Computed values

crystal, space group, method, remark, result
Ba3Zn2As4 (barium zinc arsenide), C2/m, HSE06 + spin-orbit coupling, -, intrinsic conductivity normalised by the scattering time τ along the axis of highest σ at 300 K 7.0 ×10¹⁸ per Ω m s; intrinsic conductivity normalised by the scattering time τ along the axis of highest σ at 600 K 12 ×10¹⁸ per Ω m s; intrinsic conductivity normalised by the scattering time τ along the axis of highest σ at 900 K 18 ×10¹⁸ per Ω m s; undoped σ/τ along the second-best conducting axis at 300 K 6.8 ×10¹⁸ per Ω m s; undoped σ/τ along the second-best conducting axis at 600 K 11 ×10¹⁸ per Ω m s; undoped σ/τ along the second-best conducting axis at 900 K 16 ×10¹⁸ per Ω m s
YMoN3 (yttrium molybdenum nitride), P2_1/m, r2SCAN + spin-orbit coupling, -, 900 K conductivity-to-relaxation-time ratio (undoped) 0.00078 ×10¹⁸ per Ω m s
CuPt-ordered In2AsP, -, r2SCAN + spin-orbit coupling, "The undoped crystal's own electrons and holes change the coefficient by 10 μV/K or more up to 10¹⁸ per cm³ at 600 K and up to 10¹⁹ at 900 K, and the second set's often at heavier doping and lower temperature too. Those values, of which some even have their sign reversed, hang on the gap, and on giving electrons and holes the same relaxation time. r2SCAN usually makes a gap too narrow. HSE06 gives these bands a gap of 0.74 eV", 300 K conductivity-to-relaxation-time ratio (undoped) 0.00012 ×10¹⁸ per Ω m s; 600 K conductivity-to-relaxation-time ratio (undoped) 0.031 ×10¹⁸ per Ω m s; 900 K conductivity-to-relaxation-time ratio (undoped) 0.25 ×10¹⁸ per Ω m s
BaSrZnAs2 (barium strontium zinc arsenide), Cmc2_1, HSE06 + spin-orbit coupling, -, "conductivity-to-relaxation-time ratio (undoped, a direction, 600 K) 0.00018 ×10¹⁸ per Ω m s; conductivity-to-relaxation-time ratio (undoped, a direction, 900 K) 0.012 ×10¹⁸ per Ω m s; intrinsic electrical conductivity in the b direction divided by the relaxation time at 600 K 4.8e-05 ×10¹⁸ per Ω m s; intrinsic electrical conductivity in the b direction divided by the relaxation time at 900 K 0.0027 ×10¹⁸ per Ω m s; σ_c/τ (undoped, 600 K) 8.7e-05 ×10¹⁸ per Ω m s; σ_c/τ (undoped, 900 K) 0.0060 ×10¹⁸ per Ω m s"
TlTmS2 (thallium thulium sulfide), R-3m, r2SCAN + spin-orbit coupling, -, "conductivity-to-relaxation-time ratio (undoped, a direction, 900 K) 0.00067 ×10¹⁸ per Ω m s; σ_c/τ (undoped, 900 K) 0.0015 ×10¹⁸ per Ω m s"
LaTiAsO2, Cmcm, r2SCAN + spin-orbit coupling, "The undoped crystal's own electrons and holes change the coefficient by 10 μV/K or more up to 10¹⁹ per cm³ at 300 K, up to 10²⁰ at 600 K and up to 10²⁰ at 900 K, and the second set's often at heavier doping and lower temperature too. Those values, of which some even have their sign reversed, hang on the overlap, and on giving electrons and holes the same relaxation time. r2SCAN can close a real gap. HSE06 gives these bands a gap of 0.04 eV", 300 K conductivity-to-relaxation-time ratio (undoped) 6.5 ×10¹⁸ per Ω m s; 600 K conductivity-to-relaxation-time ratio (undoped) 11 ×10¹⁸ per Ω m s; 900 K conductivity-to-relaxation-time ratio (undoped) 16 ×10¹⁸ per Ω m s
TlI-type tin monosulfide, -, HSE06 + spin-orbit coupling, -, 300 K conductivity-to-relaxation-time ratio (undoped) 4e-05 ×10¹⁸ per Ω m s; 600 K conductivity-to-relaxation-time ratio (undoped) 0.022 ×10¹⁸ per Ω m s; 900 K conductivity-to-relaxation-time ratio (undoped) 0.24 ×10¹⁸ per Ω m s
CaSn5Se6 (calcium tin selenide), C2/m, r2SCAN + spin-orbit coupling, "The undoped crystal's own electrons and holes change the coefficient by 10 μV/K or more up to 10¹⁹ per cm³ at 600 K and up to 10¹⁹ at 900 K, and the second set's often at heavier doping and lower temperature too. Those values hang on the gap, and on giving electrons and holes the same relaxation time. r2SCAN usually makes a gap too narrow. HSE06 gives these bands a gap of 0.35 eV", 300 K conductivity-to-relaxation-time ratio (undoped) 0.0093 ×10¹⁸ per Ω m s; 600 K conductivity-to-relaxation-time ratio (undoped) 0.32 ×10¹⁸ per Ω m s; 900 K conductivity-to-relaxation-time ratio (undoped) 1.6 ×10¹⁸ per Ω m s